Calculated properties

formula; space group; functional; remark; energy of mixing ΔE_mix (reference states: InGaPAs and InAlPAs, both in space group P3m1) [meV/atom]
GaAl₂In₃P₃As₃; P31m, no. 157; HSE06 hybrid DFT; doubtful: it includes the strain energy of another functional's geometry; 0.004